| formula | space group | case | method | remark | result |
|---|---|---|---|---|---|
| clean Si(001)-2×1, with its top layer of P | - | neutral S atom on Si's site, 2.36 nm² cell | r2SCAN+rVV10 | the dopant has lost some of that site's bonds | mean S–host bond distance at a fourth-layer site between the dimer rows 2.23 Å |
| tetragonal NbAs | I4_1md, No. 109 | free-standing 1.65 nm diameter [100] nanowire, 42 atoms per repeat, as Nb21As21 | DFT-r2SCAN | this method missed its lab check on elements' work functions; partly reconstructed from the ideal cut; magnetic here, unlike the bulk, perhaps spuriously | work function 4.01 eV |
| adsorbate-free W(110) | - | surface W atom (bonded to 10 W, and to Cl of the adsorbate; level with the adsorbate-free surface's top heavy atom; one of 6 alike) beside the adsorbed product of the step TiCl3* → TiCl2* + Cl* (earlier: TiCl4 dissociates at its bond to Cl), coverage 0.88 per nm² | PBEsol ΔSCF on r2SCAN+rVV10 geometries | its lab check passed, but had no case like this; the product may have lower forms | E_B(W 4f7/2) (E_F = 0, calibrated to one experimental line) 31.23 eV; W 4f7/2 BE shift from the substrate signal -0.16 eV |
| a-In2O3 | - | In atom (bonded to 6 O; 3.69 Å from the defect) at an O vacancy holding one H (charge +1; as H on metal; the missing O was bonded to 3 In; nearest metals In at 2.1 Å, In at 2.2 Å, In at 2.3 Å, In at 3.1 Å and In at 3.2 Å) | LAK on r2SCAN geometries | such values missed their lab check, which had only other elements; a learned potential made the glass | ¹¹⁵In nuclear quadrupole coupling constant (C_Q) -152 MHz |
| SiH2Cl2 adsorbed on the clean GaP(110) surface | - | coverage 0.80 per nm², intact | HSE06-D3//r2SCAN+rVV10 | the same calculation in r2SCAN+rVV10 missed its lab check; at best metastable, as a reacted form is lower in r2SCAN+rVV10 | adsorption energy, negative when adsorption is favourable -0.71 eV |
| β-Si3N4(0001) with 6.0 NH2 and 6.0 NH per nm² | - | reaction N-SiH(NH2)(NMe2)* + NH3 → N-SiH(NH2)2* + HNMe2 (co-reactant's ligand exchange; following N-H* + SiH(NMe2)3 → N-SiH(NMe2)2* + HNMe2 and then N-SiH(NMe2)2* + NH3 → N-SiH(NH2)(NMe2)* + HNMe2; the grafted Si is bonded to one NH of the surface), 1.50 nm² cell | HSE06-D3(BJ)//r2SCAN+rVV10 with a ωB97M-V cluster correction | r2SCAN+rVV10 missed its lab check on barriers | intrinsic activation energy (adsorbed state to transition state) 1.51 eV; barrier height measured from the separated reactants 1.18 eV; reverse barrier from the adsorbed products 1.39 eV |
| ZrCl4 + (CH3)2NNH2 → Zr(CH3N(CH3)NH)Cl3 + HCl (protonolysis, gas phase) | - | - | ωB97X-D3(BJ) | - | Zr-N distance (new bond, first product) 1.99 Å; Mayer bond index for the Zr-N bond formed in the first product 1.28; net atomic charge of Zr in the first product by Hirshfeld partitioning 0.60 e; length of the newly formed H–Cl bond in the second product 1.28 Å; MBO(H–Cl) for the new bond in the second product 0.99 |
| hydroxylated (010) face of beta-Ga2O3 bearing 5.8 terminal and 5.8 bridging OH groups per square nanometer | - | F atom (in F5W; bonded to W; accepting an H bond from O; one of 4 alike) of the adsorbed product of the step O-H* + WF6 → O-WF5* + HF, coverage 0.73 per nm² | r2SCAN on r2SCAN+rVV10 geometries | the product may have lower forms | ground-state partial charge on F from Bader analysis -0.64 e; Bader charge of F with the core hole (hole charge included) 0.04 e; Bader electrons gained by the adsorbate upon core-hole creation (overestimates the charge transfer) 0.20; spread of initial-state F 1s binding-energy shifts over like sites (maximum minus minimum) 0.21 eV |
| gas-phase formation of Rh(PH2)(CO)4 and H2 from RhH(CO)4 and PH3 by protonolysis | - | - | ωB97X-D3(BJ) | - | ΔS of reaction at 1 bar and 298 K -23.5 J/(mol K); vibrational zero-point term in Δ_rH -9.7 kJ mol⁻¹ |
| amorphous In-Ga-Zn-O (In:Ga:Zn = 4:2:3) | - | Zn atom (neighbours O at 1.91, 1.97, 1.99 and 2.00 Å; nearest metal Ga at 2.97 Å; 3.87 Å from the defect) at an O vacancy holding one H (charge 0; as H on metal; the missing O was bonded to 1 In, 1 Ga and 1 Zn; nearest metals Ga at 2.1 Å, Zn at 2.2 Å, In at 2.5 Å, Zn at 3.0 Å and Zn at 3.5 Å) | LAK on r2SCAN geometries | not checked against measurements; a learned potential made the glass; it may ionize in a larger cell; the isotropic part lacks core polarization; this form is never the stable one in HSE06 | ⁶⁷Zn isotropic hyperfine parameter A_iso 15.1 MHz; ⁶⁷Zn hyperfine principal value (smallest in magnitude) 13.9 MHz; principal ⁶⁷Zn hyperfine coupling constant of intermediate magnitude 14.3 MHz; largest-magnitude principal component of the zinc-67 hyperfine interaction 17.1 MHz |
| InP | F-43m, No. 216 | ordered alloy with Si on 1 of 8 P sites, neutral In8P7Si cell of symmetry F-43m, in tension along [111], other stresses relaxed | RPBE | - | true axial stress σ_t under 1% tensile strain 0.74 GPa; true axial stress σ_t under 2.5% tensile strain 1.85 GPa; true axial stress σ_t under 5% tensile strain 3.77 GPa; true axial stress σ_t under 7.5% tensile strain 5.61 GPa; true axial stress σ_t under 10% tensile strain 7.22 GPa; true axial stress σ_t under 12.5% tensile strain 8.43 GPa |
| an O vacancy near the interface of amorphous La2O3 on amorphous SiO2 | - | 2.4 Å into the amorphous La2O3 from interface 1 | HISS | one site in one model; a lower structure may be missing; the same calculation in HSE06 missed its lab check | (+2/+1) charge transition level above the VBM of amorphous La2O3 3.65 eV |
| SiO2(101) (α-cristobalite, 4.9 single silanols/nm²) | - | reaction O-WF5* + H2S → O-WF4(SH)* + HF (co-reactant's ligand exchange; following O-H* + WF6 → O-WF5* + HF; the grafted W is bonded to one O of the surface), 1.63 nm² cell | transition-state theory on r2SCAN+rVV10 | this method missed its lab check on barriers; a higher saddle may lie on the way; the products lie above the transition state | log10 of the reaction rate per free site (s⁻¹) from the gas phase at 1 Torr and 100 °C -7.6; log10 of the reaction rate per free site (s⁻¹) from the gas phase at 1 Torr and 200 °C -6.1; log10 of the reaction rate per free site (s⁻¹) from the gas phase at 1 Torr and 300 °C -5.1; log10 of the reaction rate per free site (s⁻¹) from the gas phase at 1 Torr and 400 °C -4.4; decadic logarithm of the unimolecular rate constant (s⁻¹) for reaction of the adsorbed complex at 100 °C -2.8; decadic logarithm of the unimolecular rate constant (s⁻¹) for reaction of the adsorbed complex at 200 °C -0.3 |
| amorphous In-Ga-Zn-O (In:Ga:Zn = 2:1:2) | - | O atom (bonded to 2 In and 2 Zn; 2.22 Å from the defect) at an O vacancy (charge +2; the missing O was bonded to 3 In and 1 Zn; nearest metals Zn at 2.0 Å, In at 2.2 Å, In at 2.6 Å, Zn at 2.8 Å and In at 3.2 Å) | LAK on r2SCAN geometries | such values missed their lab check; a learned potential made the glass | ¹⁷O quadrupolar coupling constant C_Q -2.15 MHz |
| HfSiO4 | I41/amd | Co on Hf's site, charge -2, spin 3/2, about Cs symmetry, nucleus: Si with 4 O at 1.60 to 1.63 Å, 3.49 Å from the atom with the most spin | DFT-HSE06 | the isotropic part lacks core polarization | ²⁹Si isotropic hf coupling (A_xx + A_yy + A_zz)/3 -3.02 MHz; b(²⁹Si) (A∥ = a + 2b) -0.53 MHz |
| a free-standing (-101) film of 8 cation layers cut from monoclinic (P21/c) HfO2 | - | with 3 HCl taken up on each face per 35 Å² cell | r2SCAN+rVV10 | not checked against measurements | (d_1,2 − d_bulk)/d_bulk for cation planes numbered from the surface (mean over both sides of the slab) -0.5 %; (d_2,3 − d_bulk)/d_bulk for cation planes numbered from the surface (mean over both sides of the slab) 0.5 %; (d_3,4 − d_bulk)/d_bulk for cation planes numbered from the surface (mean over both sides of the slab) 0.0 % |